Computed values

Q: What does HSEsol give for Cu16Zn8Sn8PTe7Se23Br (Cm)?
A: The net moment is 0.0 μB per atom.

Task: estimate the r2SCAN+rVV10 result for Sn2Se3S (Pmmn).
Answer: net moment 0.0 μB per atom